With RPA@r²SCAN, we obtain for C15 TaV2 (space group Fd-3m) (remark: doubtful: it includes the strain energy of another functional's geometry) a formation energy per atom of -0.10 eV/atom.
Calculations on Fe2Pt2NiAuCu2 (space group P-4m2) (1/1 superlattice) with r²SCAN yield a calculated energy gap of 0.00 eV.
Calculations on Pt3Cu2 (space group R-3m) with HSE yield a DOS near E_F (about ±0.4 eV) of 0.567 states/eV per atom.
Calculations on Ti3Sb (space group Cmcm) with r²SCAN yield a 589 nm reflectivity of 54.43 %, an index of refraction at 589 nm of 2.842, an absorption index k at 589 nm of 3.192, an index of refraction at 193 nm of 1.827 and an absorption index k at 193 nm of 2.276.
With r²SCAN, we obtain for SnGeSe4 (space group P222_1) (2/2 superlattice) a strong-absorption onset (α = 10 μm⁻¹) of 2.357 eV, a 589 nm reflectivity of 28.54 %, an index of refraction at 589 nm of 3.291, an absorption index k at 589 nm of 0.094, an index of refraction at 193 nm of 1.866 and an absorption index k at 193 nm of 1.762.
With HSE, we obtain for La2TeSO2 (space group Aem2) (2/2 superlattice) a calculated energy gap of 0.76 eV.
With rSCAN, we obtain for LiHg2InS4 (space group I-4) a m_e* of 0.17 m₀.
Calculations on Zr2CuAsP (space group P3m1) (4 + 4 superlattice) with GGA-PBEsol yield an atomic volume of 16.8 Å^3/atom.
With PET-OMat-S (machine-learned potential), we obtain for MnCo3Ga4 (space group P4/mmm) a bulk elastic modulus of 148 GPa.
Calculations on a nanosheet of Sc2Se3 (bilayer, one layer rotated by 180°, Se over deeper-lying Se) with HSE06+D3 yield a calculated smallest valence-to-conduction band gap at the same k-point of 2.908 eV.
Calculations on CdTiGa2 (space group P4/mmm) with HSE yield a calculated energy gap of 0.00 eV.
Calculations on a nanosheet of CdBr2 (bilayer, one layer rotated by 180°, Br directly above Cd) with rev-vdW-DF2 yield a bilayer E_bind per unit area of 0.188 J/m2.
With PET-OMAD-S (machine-learned potential), we obtain for Ca2Cu2BiSb (space group P-4m2) (1/1 superlattice) an atomic volume of 22.9 Å^3/atom.
With GGA-PBEsol, we obtain for Fe3Pd2Pt2Ni (space group P4/nmm) (2/2 superlattice) a total magnetic moment per atom of 1.36 μ_B/atom.
Calculations on InSe (space group Pnnm) with HSE yield a calculated energy gap of 1.61 eV. When InSe (rhombohedral, R3m) is measured, the band gap is 1.32 eV (indirect).
With GGA-PBEsol, we obtain for MnRhZn2 (space group P4/mmm) a bulk elastic modulus of 152 GPa.
With optB88-vdW, we obtain for Zr3Sn (space group P6_3/mmc) (remark: doubtful: it includes the strain energy of another functional's geometry) a formation energy per atom of -0.34 eV/atom.
Calculations on Hf2V2FeRuNi2 (space group Pmm2) (1/1 superlattice) with GGA-PBEsol yield a formation energy per atom of -0.27 eV/atom.
Calculations on HfInN2 (space group P4/mmm) (3/3 superlattice) with r²SCAN yield a mass density of 10.94 g/cm^3, a nearest-neighbor distance averaged over all atoms of 2.263 Å, a unit-cell parameter a of 3.227 Å, a cell parameter along the c axis of 14.05 Å, an avg. distance from Hf to its 6 NNs of 2.288 Å and an avg. distance from In to its 6 NNs of 2.317 Å.
Calculations on BaSrC4 (space group Cm) (1/1 superlattice) with RPA@r²SCAN yield a formation energy per atom of -0.20 eV/atom.
With TM, we obtain for Zr2B (space group R-3m) (remark: doubtful: it includes the strain energy of another functional's geometry) a formation energy per atom of -0.53 eV/atom.
Calculations on NaCaSb (space group F-43m) with WC yield a hole conductivity effective mass (directional harmonic mean) of 1.831 m₀.
Calculations on a nanosheet of InGaSSe2 with HSE06+D3(BJ) (remark: doubtful) yield a VBM depth below vacuum of 5.17 eV.
Calculations on AgPtB (space group P-3m1) (4/4 superlattice) with r²SCAN yield an atomic volume of 13.4 Å^3/atom.